Crystal & Symmetry & Method & Surface energy per unit area [J/m^2] \\
\hline
CrNbGe(10$\bar{1}$1) surface & P$\bar{6}$2m & r²SCAN+rVV10 & 2.4 \\